First-principles data

* TaNbS5 in No. 6: DFT-PBEsol density of states within about 0.2 eV of the Fermi level 0.576 states/eV per atom